Simulation summary

At the DFT (r2SCAN) level, O at the Σ7 (213̄0) symmetric tilt boundary about [0001] in hcp Ru (interstitial solute, N/A = 3.28 nm⁻²) shows a shortest O-Ru distance of 1.97 Å, a Bader charge of the O solute of -1.01 e and an expansion normal to the boundary, relative to the clean one of 0.13 Å.